Computed values

Formula; Space group; Method; Average ε_∞; Directionally averaged long-wavelength refractive index; n_e − n_o
Cl3SbSr3; Pm-3m; PBE+D3; 4.464; 2.113; 0.000